First-principles data

With rev-vdW-DF2//r2SCAN+rVV10, we obtain for the reaction Cu* + TiF4(g) → [1 Ti in Cu's place, with 2 F adsorbed]* + CuF2(g) at a top Cu atom (originally bonded to 3 O) on adsorbate-free CuO(111) (lateral cell area of 1.39 nm²) (remark: not checked against measurements; its electronic state is in doubt; r2SCAN+rVV10 distorts this crystal's cell) a reaction energy of the conversion of 2.10 eV.
With HSE06-D3(BJ)//r2SCAN+rVV10, we obtain for the reaction La* + SiF4(g) → [1 Si in La's place, with 1 F adsorbed]* + LaF3(g) at a top La atom (originally bonded to 6 O) on pristine hexagonal La₂O₃(0001) (lateral cell area of 1.20 nm²) (remark: not checked against measurements) a reaction energy of the conversion of 0.79 eV.
With HSE06-D3(BJ)//r2SCAN+rVV10, we obtain for the reaction Ti* + SnCl4(g) → [1 Sn in Ti's place]* + TiCl4(g) at a top Ti atom (originally bonded to 5 O) on pristine anatase TiO₂(101) (lateral cell area of 1.55 nm²) (remark: not checked against measurements) a reaction energy of the conversion of 1.79 eV.